- tetragonal YPd<sub>5</sub>Sb (space group P4/mmm, tetragonal): DFT (r2SCAN) (remark: metallic, and in good metals electrons carry most of the heat) B/G ratio 2.92, longitudinal speed of sound 4.50 km s⁻¹, shear wave velocity 2.18 km s⁻¹, mean sound speed 2.45 km s⁻¹, T<sub>D</sub> 278 K, minimum phonon thermal conductivity 0.72 W m⁻¹ K⁻¹
- monoclinic CaEu<sub>2</sub>Cu<sub>2</sub>O<sub>6</sub> (space group C2/c, monoclinic): r2SCAN+U magnitude of the Cu quadrupole coupling constant 49.8 MHz, frequency of the uppermost Cu NQR line 25.2 MHz
- monoclinic RbCeScCl<sub>6</sub> (space group C2/c, monoclinic): r2SCAN+U shifted to the HSE06 gap calculated absorption edge offset above E<sub>g</sub> 0.06 eV, E<sub>onset</sub> (direct absorption, α = 10/μm) 1.47 eV, direct absorption coefficient at 589 nm 0.71 per μm, theoretical maximum power conversion efficiency of a 0.5 μm thick solar cell from direct absorption 22.3 %
- Sc3ZrRu2 (space group P4/mmm): DFT (r2SCAN) CIELAB lightness 76, colour parameter a* 2, colour coordinate b* 4, C*<sub>ab</sub> 5
- rhombohedral BaThSb<sub>2</sub> (space group R-3m, rhombohedral): r2SCAN+rVV10 shifted to the HSE06 gap index of refraction at 589 nm for light polarized perpendicular to the c-axis 3.40, real part of the refractive index for E ∥ c at 589 nm 3.13
- Pt6AgZn (space group P4/mmm): DFT (r2SCAN) n(Pt 5d) per atom summed over filled states 9.0, DOS-weighted average of E − E<sub>F</sub> over occupied Pt 5d states -3.23 eV, n(Ag 4d) per atom summed over filled states 9.8, DOS-weighted average of E − E<sub>F</sub> over occupied Ag 4d states -4.56 eV, n(Zn 3d) per atom summed over filled states 10, DOS-weighted average of E − E<sub>F</sub> over occupied Zn 3d states -7.25 eV
- orthorhombic Y<sub>3</sub>Ni<sub>2</sub> (space group Cmmm, orthorhombic): DFT (r2SCAN) hyperbolic spectral bandwidth Δ(ħω) 0.00 eV, mean imaginary dielectric constant ε₂ due to interband transitions at wavelengths of 800 to 2500 nm 33
- monoclinic PtAsTe<sub>4</sub> (space group C2/m, monoclinic): r2SCAN+rVV10 (remark: metallic, and in good metals electrons carry most of the heat) B/G ratio 2.70, longitudinal speed of sound 3.17 km s⁻¹, shear wave velocity 1.58 km s⁻¹, mean sound speed 1.77 km s⁻¹, T<sub>D</sub> 178 K, minimum phonon thermal conductivity 0.40 W m⁻¹ K⁻¹
- Ba3Pd2Zn4 (space group C2/m): DFT (r2SCAN) stiffness matrix element C<sub>11</sub> 50.1 GPa, stiffness matrix element C<sub>12</sub> 34.7 GPa, stiffness matrix element C<sub>13</sub> 28.1 GPa, stiffness matrix element C<sub>22</sub> 61.5 GPa, stiffness matrix element C<sub>23</sub> 33.7 GPa, stiffness matrix element C<sub>33</sub> 51.6 GPa
- K4NaPa3S8 (space group R-3m): r2SCAN+rVV10 minimum Pa–S interatomic distance 2.75 Å, minimum Na–S interatomic distance 2.88 Å, minimum K–S interatomic distance 3.10 Å
- monoclinic KLaSiS<sub>4</sub> (space group P2<sub>1</sub>/m, monoclinic): r2SCAN+rVV10 conduction-band effective mass 1.50 m0
- monoclinic NiSb<sub>2</sub>F<sub>8</sub> (space group C2/c, monoclinic), 121Sb Mössbauer spectroscopy: DFT (r2SCAN) chemical isomer shift of antimony with respect to InSb -6.06 mm/s, quadrupolar coupling constant at the Sb nucleus 15.94 mm/s, V<sub>zz</sub>(Sb) -36.4 ×10²¹ V/m², EFG asymmetry parameter η at the Sb site 0.06
- CsRb2Np3S8 (space group R3m): hybrid DFT (HSE06) calculated band gap E<sub>g</sub> 1.46 eV
- fergusonite ytterbium tantalate (space group C2/c, monoclinic): DFT (r2SCAN) conduction-band effective mass 37.00 m0
- Rb5UF9 (space group Cmc21): r2SCAN+U atomic volume 19.6 Å3/atom
- tetragonal Y<sub>2</sub>Cr<sub>2</sub>O<sub>7</sub> (space group I4<sub>1</sub>/a, tetragonal): r2SCAN+U mean local plus induced spin moment per Cr atom 2 Bohr magnetons
- tetragonal La<sub>2</sub>Sc<sub>2</sub>Si<sub>2</sub>O (space group I4/mmm, tetragonal): DFT (r2SCAN) n(Si 3p) per atom summed over filled states 3.2, DOS-weighted average of E − E<sub>F</sub> over occupied Si 3p states -2.08 eV, n(O 2p) per atom summed over filled states 4.9, DOS-weighted average of E − E<sub>F</sub> over occupied O 2p states -6.19 eV
- Cs4ZrO4 (space group P21/c): r2SCAN+SOC valence-band spin splitting 0.00 meV, α (VB spin splitting) 0.00 eV Å, conduction-electron spin splitting 0.00 meV, conduction-band spin-splitting coefficient α 0.00 eV Å
- hexagonal NbMnGe (space group P-62m, hexagonal): DFT (r2SCAN) V<sub>zz</sub>(Nb) 2.82 ×10²¹ V/m², EFG asymmetry parameter η at the Nb site 0.88, magnitude of the Nb quadrupole coupling constant 21.8 MHz, frequency of the uppermost Nb NQR line 3.39 MHz, V<sub>zz</sub>(Mn) 1.21 ×10²¹ V/m², EFG asymmetry parameter η at the Mn site 0.76
- Y2Pd2O7 (space group Fd-3m): r2SCAN shifted to the HSE06 gap E<sub>onset</sub> (direct absorption, α = 10/μm) 3.37 eV, direct absorption coefficient at 589 nm 0.00 per μm, theoretical maximum power conversion efficiency of a 0.5 μm thick solar cell from direct absorption 3.0 %
- tetragonal MnFe<sub>2</sub> (space group I4/mmm, tetragonal): DFT (r2SCAN) atomic volume 12.2 Å3/atom
- hexagonal LaPdSi (space group P6<sub>3</sub>/mmc, hexagonal): DFT (r2SCAN) compression modulus 96 GPa
- monoclinic IrTeI (space group P2<sub>1</sub>/m, monoclinic): r2SCAN+rVV10 calculated direct gap E<sub>g</sub>,dir with spin-orbit coupling included 0.89 eV
- orthorhombic Ca<sub>3</sub>Al<sub>2</sub>Si<sub>2</sub> (space group Immm, orthorhombic): DFT (r2SCAN) average Bader volume of Ca 15.5 Å³, average Bader volume of Al 17.6 Å³, average Bader volume of Si 42.6 Å³
- hexagonal TiFe<sub>6</sub>P<sub>4</sub> (space group P-6m2, hexagonal): DFT (r2SCAN) resistivity × MFP, worst axis 89.8 ×10⁻¹⁶ Ω m²
- tetragonal BaMg<sub>2</sub>Bi<sub>2</sub> (space group I4/mmm, tetragonal): r2SCAN shifted to the HSE06 gap+SOC calculated absorption edge offset above E<sub>g</sub> 0.53 eV, E<sub>onset</sub> (direct absorption, α = 10/μm) 1.72 eV, direct absorption coefficient at 589 nm 29 per μm, theoretical maximum power conversion efficiency of a 0.5 μm thick solar cell from direct absorption 0.7 %
- monoclinic SnSbTe<sub>3</sub> (space group P2<sub>1</sub>/m, monoclinic): r2SCAN+rVV10 n(Te 5s) per atom summed over filled states 1.8, DOS-weighted average of E − E<sub>F</sub> over occupied Te 5s states -11.14 eV, n(Te 5p) per atom summed over filled states 4.2, DOS-weighted average of E − E<sub>F</sub> over occupied Te 5p states -2.63 eV
- orthorhombic V<sub>6</sub>WRh (space group Cmmm, orthorhombic): DFT (r2SCAN) 400–700 nm absorption cross section per volume of a sphere in water in the small-particle limit 10 μm²/μm³, 700–1350 nm absorption cross section per volume of a sphere in water in the small-particle limit 3.2 μm²/μm³
- orthorhombic Cu<sub>2</sub>InF<sub>6</sub> (space group Pnnm, orthorhombic): r2SCAN+U magnetic moment at the Cu site 0.43 Bohr magnetons
- hexagonal LaAuPb (space group P6<sub>3</sub>/mmc, hexagonal): DFT (r2SCAN) partial DOS of La 5d states at E<sub>F</sub> per eV and La atom 0.29, partial DOS of La 4f states at E<sub>F</sub> per eV and La atom 0.042, partial DOS of Au 5d states at E<sub>F</sub> per eV and Au atom 0.040, partial DOS of Pb 6s states at E<sub>F</sub> per eV and Pb atom 0.015, partial DOS of Pb 6p states at E<sub>F</sub> per eV and Pb atom 0.10
- orthorhombic Ni<sub>4</sub>GaGe (space group Pmc2<sub>1</sub>, orthorhombic): DFT (r2SCAN) 400–700 nm absorption cross section per volume of a sphere in water in the small-particle limit 21 μm²/μm³, 700–1350 nm absorption cross section per volume of a sphere in water in the small-particle limit 4.6 μm²/μm³
- tetragonal MgAgGa (space group I4mm, tetragonal): DFT (r2SCAN) absorptive part of the interband relative permittivity at 0.5 eV 26, absorptive part of the interband relative permittivity at 0.75 eV 41, absorptive part of the interband relative permittivity at 1 eV 48, absorptive part of the interband relative permittivity at 1.25 eV 35, absorptive part of the interband relative permittivity at 1.5 eV 23, absorptive part of the interband relative permittivity at 2 eV 22